| crystal | case | functional | remark | result |
|---|---|---|---|---|
| gaseous Sn(iPr)(NMe2)2 | name: bis(dimethylamido)(isopropyl)tin | G0W0@ωB97X-D3(BJ)//ωB97X-D3(BJ) | not checked against measurements | binding energy of occupied level 13 (counted from the highest, with levels of like energy grouped) 13.4 eV; binding energy of occupied level 14 (counted from the highest, with levels of like energy grouped) 13.6 eV; binding energy of occupied level 15 (counted from the highest, with levels of like energy grouped) 13.9 eV; binding energy of occupied level 16 (counted from the highest, with levels of like energy grouped) 14.7 eV; binding energy of occupied level 17 (counted from the highest, with levels of like energy grouped) 14.8 eV; binding energy of occupied level 18 (counted from the highest, with levels of like energy grouped) 15.1 eV |
| gaseous OAc | name: the neutral radical of the acetato ligand | G0W0@ωB97X-D3(BJ)//ωB97X-D3(BJ) | not checked against measurements | binding energy of occupied level 13 (counted from the highest, with levels of like energy grouped) 25.2 eV; binding energy of occupied level 14 (counted from the highest, with levels of like energy grouped) 30.5 eV; binding energy of occupied level 15 (counted from the highest, with levels of like energy grouped) 31.6 eV; binding energy of occupied level 16 (counted from the highest, with levels of like energy grouped) 34.0 eV; binding energy of occupied level 17 (counted from the highest, with levels of like energy grouped) 35.0 eV |
| gaseous GeMe3(StBu) | name: (tert-butanethiolato)trimethylgermane | G0W0@ωB97X-D3(BJ)//ωB97X-D3(BJ) | - | binding energy of occupied level 13 (counted from the highest, with levels of like energy grouped) 16.2 eV; binding energy of occupied level 14 (counted from the highest, with levels of like energy grouped) 17.9 eV |
| gaseous AsOI2 | name: diiodooxoarsenic | G0W0@ωB97X-D3(BJ)//ωB97X-D3(BJ) | not checked against measurements | binding energy of occupied level 13 (counted from the highest, with levels of like energy grouped) 13.7 eV; binding energy of occupied level 14 (counted from the highest, with levels of like energy grouped) 13.8 eV; binding energy of occupied level 15 (counted from the highest, with levels of like energy grouped) 18.0 eV; binding energy of occupied level 16 (counted from the highest, with levels of like energy grouped) 18.5 eV; binding energy of occupied level 17 (counted from the highest, with levels of like energy grouped) 21.7 eV; binding energy of occupied level 18 (counted from the highest, with levels of like energy grouped) 22.6 eV |
| gaseous SnOI | name: iodooxotin | G0W0@ωB97X-D3(BJ)//ωB97X-D3(BJ) | not checked against measurements | binding energy of occupied level 13 (counted from the highest, with levels of like energy grouped) 21.1 eV; binding energy of occupied level 14 (counted from the highest, with levels of like energy grouped) 27.3 eV; binding energy of occupied level 15 (counted from the highest, with levels of like energy grouped) 29.4 eV |
| gaseous Pt(CO)2(thf) | name: dicarbonyl(tetrahydrofuran)platinum | G0W0@ωB97X-D3(BJ)//ωB97X-D3(BJ) | not checked against measurements | binding energy of occupied level 13 (counted from the highest, with levels of like energy grouped) 15.6 eV; binding energy of occupied level 14 (counted from the highest, with levels of like energy grouped) 16.1 eV; binding energy of occupied level 15 (counted from the highest, with levels of like energy grouped) 16.6 eV; binding energy of occupied level 16 (counted from the highest, with levels of like energy grouped) 17.1 eV; binding energy of occupied level 17 (counted from the highest, with levels of like energy grouped) 17.6 eV; binding energy of occupied level 18 (counted from the highest, with levels of like energy grouped) 18.6 eV |
| gaseous IrOF4 | name: tetrafluorooxoiridium | G0W0@ωB97X-D3(BJ)//ωB97X-D3(BJ) | not checked against measurements | binding energy of occupied level 13 (counted from the highest, with levels of like energy grouped) 18.8 eV; binding energy of occupied level 14 (counted from the highest, with levels of like energy grouped) 19.2 eV; binding energy of occupied level 15 (counted from the highest, with levels of like energy grouped) 19.5 eV; binding energy of occupied level 16 (counted from the highest, with levels of like energy grouped) 19.6 eV; binding energy of occupied level 17 (counted from the highest, with levels of like energy grouped) 32.2 eV; binding energy of occupied level 18 (counted from the highest, with levels of like energy grouped) 33.1 eV |
| gaseous CoMe(CO)4 | name: tetracarbonyl(methyl)cobalt | G0W0@ωB97X-D3(BJ)//ωB97X-D3(BJ) | not checked against measurements | binding energy of occupied level 13 (counted from the highest, with levels of like energy grouped) 35.1 eV |
| gaseous WClBr3 | name: tribromochlorotungsten | G0W0@ωB97X-D3(BJ)//ωB97X-D3(BJ) | not checked against measurements | binding energy of occupied level 13 (counted from the highest, with levels of like energy grouped) 25.2 eV |
| gaseous SiCl3(NEt2) | name: trichloro(diethylamino)silane | G0W0@ωB97X-D3(BJ)//ωB97X-D3(BJ) | - | binding energy of occupied level 13 (counted from the highest, with levels of like energy grouped) 14.9 eV; binding energy of occupied level 14 (counted from the highest, with levels of like energy grouped) 15.3 eV; binding energy of occupied level 15 (counted from the highest, with levels of like energy grouped) 16.5 eV; binding energy of occupied level 16 (counted from the highest, with levels of like energy grouped) 16.6 eV; binding energy of occupied level 17 (counted from the highest, with levels of like energy grouped) 17.8 eV; binding energy of occupied level 18 (counted from the highest, with levels of like energy grouped) 20.0 eV |
| gaseous CoCp(py) | name: (cyclopentadienyl)(pyridine)cobalt | G0W0@ωB97X-D3(BJ)//ωB97X-D3(BJ) | not checked against measurements | binding energy of occupied level 13 (counted from the highest, with levels of like energy grouped) 11.7 eV; binding energy of occupied level 14 (counted from the highest, with levels of like energy grouped) 11.8 eV; binding energy of occupied level 15 (counted from the highest, with levels of like energy grouped) 12.0 eV; binding energy of occupied level 16 (counted from the highest, with levels of like energy grouped) 12.4 eV; binding energy of occupied level 17 (counted from the highest, with levels of like energy grouped) 12.6 eV; binding energy of occupied level 18 (counted from the highest, with levels of like energy grouped) 12.7 eV |
| gaseous Mn(MeCp)(CO)2 | name: dicarbonyl(methylcyclopentadienyl)manganese | G0W0@ωB97X-D3(BJ)//ωB97X-D3(BJ) | not checked against measurements; a ground state's spin is unsure | binding energy of occupied level 13 (counted from the highest, with levels of like energy grouped) 14.3 eV; binding energy of occupied level 14 (counted from the highest, with levels of like energy grouped) 14.4 eV; binding energy of occupied level 15 (counted from the highest, with levels of like energy grouped) 14.5 eV; binding energy of occupied level 16 (counted from the highest, with levels of like energy grouped) 14.8 eV; binding energy of occupied level 17 (counted from the highest, with levels of like energy grouped) 15.3 eV; binding energy of occupied level 18 (counted from the highest, with levels of like energy grouped) 15.5 eV |
| gaseous SnCl2I | name: dichloroiodotin | G0W0@ωB97X-D3(BJ)//ωB97X-D3(BJ) | not checked against measurements | binding energy of occupied level 13 (counted from the highest, with levels of like energy grouped) 16.6 eV; binding energy of occupied level 14 (counted from the highest, with levels of like energy grouped) 21.7 eV; binding energy of occupied level 15 (counted from the highest, with levels of like energy grouped) 24.9 eV; binding energy of occupied level 16 (counted from the highest, with levels of like energy grouped) 25.3 eV |
| gaseous ZnPh | name: phenylzinc | G0W0@ωB97X-D3(BJ)//ωB97X-D3(BJ) | not checked against measurements | binding energy of occupied level 13 (counted from the highest, with levels of like energy grouped) 17.2 eV; binding energy of occupied level 14 (counted from the highest, with levels of like energy grouped) 17.2 eV; binding energy of occupied level 15 (counted from the highest, with levels of like energy grouped) 19.3 eV; binding energy of occupied level 16 (counted from the highest, with levels of like energy grouped) 19.5 eV; binding energy of occupied level 17 (counted from the highest, with levels of like energy grouped) 23.3 eV; binding energy of occupied level 18 (counted from the highest, with levels of like energy grouped) 26.1 eV |
| gaseous InMe2(PH3) | name: dimethyl(phosphine)indium | G0W0@ωB97X-D3(BJ)//ωB97X-D3(BJ) | not checked against measurements | binding energy of occupied level 13 (counted from the highest, with levels of like energy grouped) 21.8 eV; binding energy of occupied level 14 (counted from the highest, with levels of like energy grouped) 23.1 eV; binding energy of occupied level 15 (counted from the highest, with levels of like energy grouped) 23.3 eV |
| gaseous GaMeEt | name: ethyl(methyl)gallium | G0W0@ωB97X-D3(BJ)//ωB97X-D3(BJ) | not checked against measurements | binding energy of occupied level 13 (counted from the highest, with levels of like energy grouped) 23.9 eV; binding energy of occupied level 14 (counted from the highest, with levels of like energy grouped) 25.6 eV |
| gaseous LaCp2(SiH3) | name: bis(cyclopentadienyl)(silyl)lanthanum | G0W0@ωB97X-D3(BJ)//ωB97X-D3(BJ) | not checked against measurements | binding energy of occupied level 13 (counted from the highest, with levels of like energy grouped) 24.1 eV; binding energy of occupied level 14 (counted from the highest, with levels of like energy grouped) 25.0 eV; binding energy of occupied level 15 (counted from the highest, with levels of like energy grouped) 27.0 eV; binding energy of occupied level 16 (counted from the highest, with levels of like energy grouped) 27.4 eV |
| gaseous TaF5(SMe2) | name: (dimethyl sulfide)pentafluorotantalum | G0W0@ωB97X-D3(BJ)//ωB97X-D3(BJ) | not checked against measurements | binding energy of occupied level 13 (counted from the highest, with levels of like energy grouped) 20.9 eV; binding energy of occupied level 14 (counted from the highest, with levels of like energy grouped) 24.0 eV; binding energy of occupied level 15 (counted from the highest, with levels of like energy grouped) 26.4 eV; binding energy of occupied level 16 (counted from the highest, with levels of like energy grouped) 35.6 eV; binding energy of occupied level 17 (counted from the highest, with levels of like energy grouped) 36.5 eV |
| gaseous Nb(NtBu)Cl | name: (tert-butylimido)chloroniobium | G0W0@ωB97X-D3(BJ)//ωB97X-D3(BJ) | not checked against measurements | binding energy of occupied level 13 (counted from the highest, with levels of like energy grouped) 17.6 eV; binding energy of occupied level 14 (counted from the highest, with levels of like energy grouped) 22.3 eV; binding energy of occupied level 15 (counted from the highest, with levels of like energy grouped) 22.7 eV; binding energy of occupied level 16 (counted from the highest, with levels of like energy grouped) 23.6 eV; binding energy of occupied level 17 (counted from the highest, with levels of like energy grouped) 26.6 eV |
| gaseous GeH2Ph | name: dihydrido(phenyl)germanium | G0W0@ωB97X-D3(BJ)//ωB97X-D3(BJ) | not checked against measurements | binding energy of occupied level 13 (counted from the highest, with levels of like energy grouped) 16.8 eV; binding energy of occupied level 14 (counted from the highest, with levels of like energy grouped) 17.9 eV; binding energy of occupied level 15 (counted from the highest, with levels of like energy grouped) 19.7 eV; binding energy of occupied level 16 (counted from the highest, with levels of like energy grouped) 23.6 eV; binding energy of occupied level 17 (counted from the highest, with levels of like energy grouped) 26.4 eV |
| gaseous W(C2Me2)(CO)4 | name: (2-butyne)tetracarbonyltungsten | G0W0@ωB97X-D3(BJ)//ωB97X-D3(BJ) | not checked against measurements | binding energy of occupied level 13 (counted from the highest, with levels of like energy grouped) 15.3 eV; binding energy of occupied level 14 (counted from the highest, with levels of like energy grouped) 15.9 eV; binding energy of occupied level 15 (counted from the highest, with levels of like energy grouped) 16.5 eV; binding energy of occupied level 16 (counted from the highest, with levels of like energy grouped) 16.6 eV; binding energy of occupied level 17 (counted from the highest, with levels of like energy grouped) 18.3 eV; binding energy of occupied level 18 (counted from the highest, with levels of like energy grouped) 18.8 eV |
| gaseous Ru(C6H6)(chd) | name: (benzene)(1,3-cyclohexadiene)ruthenium | G0W0@ωB97X-D3(BJ)//ωB97X-D3(BJ) | not checked against measurements | binding energy of occupied level 13 (counted from the highest, with levels of like energy grouped) 13.7 eV; binding energy of occupied level 14 (counted from the highest, with levels of like energy grouped) 14.9 eV; binding energy of occupied level 15 (counted from the highest, with levels of like energy grouped) 15.1 eV; binding energy of occupied level 16 (counted from the highest, with levels of like energy grouped) 15.2 eV; binding energy of occupied level 17 (counted from the highest, with levels of like energy grouped) 15.8 eV; binding energy of occupied level 18 (counted from the highest, with levels of like energy grouped) 16.2 eV |
| gaseous TaF4(NHMe) | name: tetrafluoro(methylamido)tantalum | G0W0@ωB97X-D3(BJ)//ωB97X-D3(BJ) | not checked against measurements | binding energy of occupied level 13 (counted from the highest, with levels of like energy grouped) 22.6 eV; binding energy of occupied level 14 (counted from the highest, with levels of like energy grouped) 28.0 eV; binding energy of occupied level 15 (counted from the highest, with levels of like energy grouped) 36.0 eV; binding energy of occupied level 16 (counted from the highest, with levels of like energy grouped) 36.7 eV |
| gaseous Cu(dmae)2 | name: bis(2-dimethylaminoethoxo)copper | G0W0@ωB97X-D3(BJ)//ωB97X-D3(BJ) | not checked against measurements | binding energy of occupied level 13 (counted from the highest, with levels of like energy grouped) 11.0 eV; binding energy of occupied level 14 (counted from the highest, with levels of like energy grouped) 11.2 eV; binding energy of occupied level 15 (counted from the highest, with levels of like energy grouped) 11.3 eV; binding energy of occupied level 16 (counted from the highest, with levels of like energy grouped) 11.7 eV; binding energy of occupied level 17 (counted from the highest, with levels of like energy grouped) 12.4 eV; binding energy of occupied level 18 (counted from the highest, with levels of like energy grouped) 12.4 eV |
| gaseous HSO2 | name: hydridodioxosulfur | G0W0@ωB97X-D3(BJ)//ωB97X-D3(BJ) | not checked against measurements | binding energy of occupied level 13 (counted from the highest, with levels of like energy grouped) 22.7 eV; binding energy of occupied level 14 (counted from the highest, with levels of like energy grouped) 32.1 eV; binding energy of occupied level 15 (counted from the highest, with levels of like energy grouped) 34.6 eV |
| gaseous Co(CO)(NO)(PMe3) | name: carbonyl(nitrosyl)(trimethylphosphine)cobalt | G0W0@ωB97X-D3(BJ)//ωB97X-D3(BJ) | not checked against measurements; spin-contaminated | binding energy of occupied level 13 (counted from the highest, with levels of like energy grouped) 12.5 eV; binding energy of occupied level 14 (counted from the highest, with levels of like energy grouped) 13.5 eV; binding energy of occupied level 15 (counted from the highest, with levels of like energy grouped) 13.9 eV; binding energy of occupied level 16 (counted from the highest, with levels of like energy grouped) 14.0 eV; binding energy of occupied level 17 (counted from the highest, with levels of like energy grouped) 14.3 eV; binding energy of occupied level 18 (counted from the highest, with levels of like energy grouped) 14.6 eV |
| gaseous HfCl3(Me-amd) | name: trichloro(N,N'-dimethylacetamidinato)hafnium | G0W0@ωB97X-D3(BJ)//ωB97X-D3(BJ) | not checked against measurements | binding energy of occupied level 13 (counted from the highest, with levels of like energy grouped) 15.1 eV; binding energy of occupied level 14 (counted from the highest, with levels of like energy grouped) 15.5 eV; binding energy of occupied level 15 (counted from the highest, with levels of like energy grouped) 16.5 eV; binding energy of occupied level 16 (counted from the highest, with levels of like energy grouped) 17.1 eV; binding energy of occupied level 17 (counted from the highest, with levels of like energy grouped) 18.2 eV; binding energy of occupied level 18 (counted from the highest, with levels of like energy grouped) 21.9 eV |
| gaseous BF3(thf) | name: trifluoro(tetrahydrofuran)boron | G0W0@ωB97X-D3(BJ)//ωB97X-D3(BJ) | - | binding energy of occupied level 13 (counted from the highest, with levels of like energy grouped) 18.5 eV; binding energy of occupied level 14 (counted from the highest, with levels of like energy grouped) 18.6 eV; binding energy of occupied level 15 (counted from the highest, with levels of like energy grouped) 19.7 eV |